DFT results

| formula | symmetry | system | theory | remark | result |
|---|---|---|---|---|---|
| Pb3CdSnTe5 | Cm | (010) surface, 6.7 Å film | r2SCAN | - | theoretical band gap 0.54 eV |
| Cr$_2$GaSe$_4$ | Fd-3m, No. 227 | neutral Ga$_{\mathrm{Se}}$, cell size N$_{atoms}$ = 28 | PBEsol+DMFT | - | largest lasting moment of a d shell in the paramagnet 3.803 μB; largest instantaneous moment of a d shell 3.953 μB |
| HfZrCuSi$_4$(001) surface | Cmcm, No. 63 | 7.3 Å slab | HISS | - | work function 4.35 eV |
| Ta$_5$Ru(100) surface | C2/m, No. 12 | 9.7 Å slab | PBEsol | - | density of states within about 0.2 eV of the Fermi level 1.061 states/eV per atom |
| Co$_4$Al$_5$Si(010) surface | C2/m, No. 12 | 7.9 Å slab | PBEsol | - | density of states within about 0.2 eV of the Fermi level 0.705 states/eV per atom |
| RbPbSbCl6 | P312 | neutral Pb-on-Cl antisite, 27-atom cell, from the pure elements | PBEsol+D3(BJ) | doubtful: it includes the strain energy of another functional's geometry | defect formation energy 2.94 eV |
| VMnRuCo | F-43m, No. 216 | W$_{\mathrm{Mn}}$, 1 out of 8 | PBEsol+DMFT | - | largest lasting moment of a d shell in the paramagnet 3.442 μB; largest instantaneous moment of a d shell 3.630 μB |
| zirconium tritelluride | - | neutral Zr$_{\mathrm{Te}}$ (next to 4 Zr) in a sheet, cell size N$_{atoms}$ = 32 | HSE06 | - | theoretical gap between filled and empty levels 0.000 eV |